DFT results

According to DD-r²SCAN, a vacancy of Si in 4H-SiC in P63mc (on the hexagonal site of Si, net spin 2 μB at charge 0 and 3 μB at charge -1, in a metastable form at charge 0) (remark: may be a broken-symmetry spin state) has a transition level ε(0/−1) measured from the VBM of 1.44 eV and a transition level ε(0/−1) measured down from the CBM of 2.06 eV.
At the HISS level, Zn on Ga's site next to a vacancy of O in InGaZnO4 in P2/m (with its cations ordered, on the O site with 2 Ga + 2 Zn neighbours at a mean 1.99 Å, net spin 1 μB at charge 0 and 0 μB at charge -1) (remark: one charge is never the lowest (negative U); this method missed its lab check) shows a transition level ε(0/−1) measured from the VBM of 3.59 eV and a transition level ε(0/−1) measured down from the CBM of 0.46 eV.
At the r²SCAN+rVV10 with spin–orbit coupling level, substitutional P on the Se site in a freestanding puckered SnSe monolayer (remark: a shallow level, mostly set by the cell's size; depends on the cell's size; such values missed their lab check) shows a transition level ε(0/−1) measured from the VBM of 0.27 eV, a transition level ε(0/−1) measured down from the CBM of 1.03 eV and an absolute (0/-1) transition level (vacuum level = 0) of -4.37 eV.
According to DD-RSH-CAM, I on Ge's site in zinc-blende GeSi in F-43m (remark: a charge may not be stable) has a transition level ε(+2/+1) measured from the VBM of 0.26 eV, a transition level ε(+2/+1) measured down from the CBM of 0.75 eV, a transition level ε(+1/0) measured from the VBM of 0.84 eV, a transition level ε(+1/0) measured down from the CBM of 0.17 eV, a transition level ε(0/−1) measured from the VBM of 0.95 eV and a transition level ε(0/−1) measured down from the CBM of 0.06 eV.
According to r²SCAN+rVV10 with HSE06 band edges, N_S in 2H-tungsten disulphide (remark: may be too deep; only probably shallow; this method missed its lab check) has a transition level ε(0/−1) measured from the VBM of 0.16 eV and a transition level ε(0/−1) measured down from the CBM of 1.42 eV.
At the DD-r²SCAN level, Ag_Zr in monoclinic zirconium oxide (lowest-energy configuration for each charge state) (remark: not checked against measurements) shows a transition level ε(−1/−2) measured from the VBM of 2.36 eV, a d(ET − EV)/dp, -1/-2 level of 28 meV/GPa and a pressure coefficient of the (-1/-2) transition level relative to the conduction band, as depth below the CBM of -26 meV/GPa.
At the r2SCAN level, Ta_Hf in monoclinic hafnium dioxide in P2₁/c (spin magnetic moments of 0 and 1 μB in charge states +1 and 0, respectively) (remark: this method missed its lab check) shows a transition level ε(+1/0) measured from the VBM of 3.86 eV and a transition level ε(+1/0) measured down from the CBM of 0.73 eV.
According to G0W0@r²SCAN + r²SCAN relaxation energies, Hf_Ca in calcium difluoride in Fm-3m (remark: spin-orbit coupling matters here, and is left out; less sure for a partly filled d or f shell; the host's gap may be too narrow; not converged with the cell's size; not checked against measurements) has a transition level ε(+2/+1) measured from the VBM of 8.32 eV.
According to G0W0@r²SCAN + r²SCAN+rVV10 relaxation energies, B_Mo in 2H-molybdenum(IV) sulfide (remark: not converged with the cell's size; not checked against measurements) has a transition level ε(−1/−2) measured from the VBM of 1.06 eV.
At the DD-r²SCAN level, interstitial Ir in diamond cubic Si in Fd-3m (in its lowest form at each charge) shows a transition level ε(0/−1) measured from the VBM of 0.60 eV, a d(ET − EV)/dp, 0/-1 level of -23 meV/GPa and a pressure coefficient of the (0/-1) transition level relative to the conduction band, as depth below the CBM of 6 meV/GPa.
According to r2SCAN, the (P_Si + C_N) complex in beta-trisilicon tetranitride (lowest-energy configuration for each charge state) (remark: the pair may not be bound; not checked against measurements) has a transition level ε(0/−2) measured from the VBM of 4.10 eV, a d(ET − EV)/dp, 0/-2 level of 19 meV/GPa and a pressure coefficient of the (0/-2) transition level relative to the conduction band, as depth below the CBM of -4 meV/GPa.
According to HSE06, the (Hᵢ + V_Ga) complex in wurtzite gallium(III) nitride (spin magnetic moments of 1 and 0 μB in charge states -1 and -2, respectively) has a transition level ε(−1/−2) measured from the VBM of 1.74 eV and a transition level ε(−1/−2) measured down from the CBM of 1.48 eV.
At the DD-PBE0 on r²SCAN geometries level, one Cu interstitial in carbon-doped oxide (SiCOH) with one in four bridges being CH₂ (averaged over cells with only the lowest-energy site of each counted) (remark: not checked against measurements; the glass is a bond-switching model) shows a transition level ε(+1/−1) measured from the VBM of 5.34 eV.
In the lab, BN (cubic (zincblende), F-43m) shows a defect level above the valence band of 0.23 eV (single crystal, for Be, acceptor, activation energy from electrical properties). In the lab, BN (cubic, F-43m) shows a defect level above the valence band of 0.23 eV (single crystal, for Be, 298 to 873 K, acceptor, activation energy from resistance slope, resistance vs temperature). According to DD-RSH-CAM, Be_B in zinc blende boron nitride (remark: this method missed its lab check) has a transition level ε(0/−1) measured from the VBM of 0.61 eV and a transition level ε(0/−1) measured down from the CBM of 5.94 eV.
At the rev-vdW-DF2 level, Ga on Se's site in free-standing monolayer 2H-WSe2 (remark: such values missed their lab check) shows a transition level ε(−1/−2) measured from the VBM of 2.29 eV, a transition level ε(−1/−2) measured down from the CBM of -0.69 eV and an absolute (-1/-2) transition level (vacuum level = 0) of -3.03 eV.
According to DD-RSH-CAM, Li on Ga's site in β-Ga2O3 in C2/m (on the 4i site with 4 O neighbours at a mean 1.85 Å) (remark: a lower state may be missing; the host's gap may be too wide) has a transition level ε(−1/−2) measured from the VBM of 3.14 eV and a transition level ε(−1/−2) measured down from the CBM of 2.60 eV.
At the r2SCAN level, N on O's site in amorphous In-Zn oxide (In:Zn = 1:3) (at an O site originally bonded to Zn at 1.96 Å, Zn at 1.96 Å, Zn at 2.00 Å, Zn at 2.05 Å) (remark: a learned potential made the glass; not checked against measurements, and a related check on crystals missed; one site in one model) shows a transition level ε(+1/−1) measured from the VBM of 0.21 eV.
According to G0W0@r²SCAN + r²SCAN relaxation energies, As on O's site in HfZrO4 in P21 (an ordered alloy, on the 2a site with 2 Zr + 1 Hf + 1 O neighbours at a mean 2.21 Å) (remark: the host's gap may be too narrow; not converged with the cell's size; not checked against measurements) has a transition level ε(+3/+1) measured from the VBM of 2.65 eV.
At the r2SCAN level, F_O in cubic yttrium(III) oxide (lowest-energy configuration for each charge state) (remark: not checked against measurements) shows a transition level ε(+1/−1) measured from the VBM of 4.31 eV, a d(ET − EV)/dp, +1/-1 level of 16 meV/GPa and a pressure coefficient of the (+1/-1) transition level relative to the conduction band, as depth below the CBM of 11 meV/GPa.
According to HSE06, Rh-for-Mo substitution in a freestanding 2H-phase MoTe₂ monolayer (remark: such values missed their lab check) has a transition level ε(+2/+1) measured from the VBM of -0.23 eV, a transition level ε(+2/+1) measured down from the CBM of 1.80 eV, an absolute (+2/+1) transition level (vacuum level = 0) of -5.45 eV, a transition level ε(+1/0) measured from the VBM of 0.37 eV, a transition level ε(+1/0) measured down from the CBM of 1.20 eV and an absolute (+1/0) transition level (vacuum level = 0) of -4.85 eV.
According to HSE06, interstitial Au in α-quartz SiO2 in P3221 (net spin 1 μB at charge 0 and 0 μB at charge -1, in a metastable form at charge -1) (remark: one charge is never the lowest (negative U)) has a transition level ε(0/−1) measured from the VBM of 4.90 eV and a transition level ε(0/−1) measured down from the CBM of 2.93 eV.
Experiment gives Ge (Fd-3m) a defect level below the conduction band of 280 meV, or 0.28 eV (for S, double donor, neutral state D0 (0/+), substitutional) and a defect level below the conduction band of 590 meV (for S, substitutional double donor, singly ionised state D+ (+/++)). According to r²SCAN with HSE06 band edges, S on Ge's site in diamond-cubic Ge in Fd-3m (remark: an unsure finite-size correction; spin-orbit coupling matters here, and is left out; a charge may not be stable; this method missed its lab check) has a transition level ε(+2/+1) measured from the VBM of 0.08 eV and a transition level ε(+2/+1) measured down from the CBM of 0.68 eV.
At the r²SCAN with HSE06 band edges level, Bi_Zn in dizinc stannate in P4₁22 (Wyckoff 4c, CN = 4 (O), d_avg = 1.99 Å) (remark: not converged with the cell's size; spin-orbit coupling matters here, and is left out; a charge may not be stable; an unsure finite-size correction; the carriers may be the host's own; the host's gap may be too narrow) shows a transition level ε(+3/+2) measured from the VBM of 0.26 eV and a transition level ε(+3/+2) measured down from the CBM of 3.01 eV.
At the r²SCAN+rVV10 level, Se_ad on free-standing ML InSe (remark: the same atoms are lower as another defect; such values missed their lab check) shows a transition level ε(0/−1) measured from the VBM of 2.38 eV, a transition level ε(0/−1) measured down from the CBM of -0.31 eV and an absolute (0/-1) transition level (vacuum level = 0) of -3.89 eV.
According to HSE06, a vacancy of Te in free-standing monolayer GaTe (remark: such values missed their lab check) has a transition level ε(0/−1) measured from the VBM of 1.73 eV, a transition level ε(0/−1) measured down from the CBM of 0.45 eV and an absolute (0/-1) transition level (vacuum level = 0) of -4.00 eV.
At the DD-RSH-CAM level, Cr_Al in Al₇ScN₈ in Cm (alloy with ordered site occupancy, 2a crystallographic site with 4 adjacent nitrogen atoms, 1.91 Å away on average) (remark: less sure for a partly filled d or f shell; a charge may not be stable; this method missed its lab check) shows a transition level ε(+2/+1) measured from the VBM of 0.22 eV and a transition level ε(+2/+1) measured down from the CBM of 5.79 eV.
At the G0W0@r²SCAN + r²SCAN relaxation energies level, Hf on Al's site in Al7BN8 in Cm (an ordered alloy, on the 4b site with 4 N neighbours at a mean 1.90 Å) (remark: a lower state may be missing; spin-orbit coupling matters here, and is left out; less sure for a partly filled d or f shell; the host's gap may be too narrow; not converged with the cell's size; not checked against measurements) shows a transition level ε(+1/0) measured from the VBM of 4.24 eV and a transition level ε(0/−1) measured from the VBM of 4.46 eV.
According to r²SCAN with HSE06 band edges + a hydrogenic model with r²SCAN's band mass, Si_As in zinc blende boron monoarsenide (remark: this method missed its lab check) has a transition level ε(0/−1) measured from the VBM of 0.07 eV and a transition level ε(0/−1) measured down from the CBM of 1.76 eV.
According to HISS, V_O in α-aluminium oxide in R-3c (spin magnetic moments of 0 and 1 μB in charge states +2 and +1, respectively) (remark: this method missed its lab check) has a transition level ε(+2/+1) measured from the VBM of 4.19 eV and a transition level ε(+2/+1) measured down from the CBM of 5.26 eV.